## amorphous ternary oxide containing gallium and zinc in a mole ratio of 1 to 5, Zn atom (bonded to 4 O; 2.56 Å from the defect) at interstitial H (charge +1; as a hydroxyl; nearest metals Zn at 2.4 Å, Zn at 2.6 Å, Zn at 3.1 Å, Ga at 3.1 Å and Zn at 3.1 Å)
r2SCAN results
remark: not checked against measurements; a learned potential made the glass; without the cell's charged background, about 0.2 eV higher per unit of positive charge; with the core hole its sign may differ
initial-state zinc 1s core-electron binding energy minus its mean value in the film without defects: 0.08 eV
initial-state zinc 1s core-electron binding energy minus that of the same atom without the defect: 0.25 eV

## amorphous ternary oxide containing indium and zinc in a mole ratio of 1 to 2, Zn atom (bonded to 5 O; 3.29 Å from the defect) at interstitial H (charge -1; as H on metal; nearest metals In at 1.9 Å, In at 2.0 Å, Zn at 2.8 Å, In at 2.9 Å and Zn at 3.1 Å)
r2SCAN results
remark: not checked against measurements; a learned potential made the glass; usually not the lowest form at this charge; without the cell's charged background, about 0.2 eV higher per unit of positive charge; with the core hole its sign may differ
initial-state zinc 1s core-electron binding energy minus its mean value in the film without defects: -0.11 eV
initial-state zinc 1s core-electron binding energy minus that of the same atom without the defect: -0.09 eV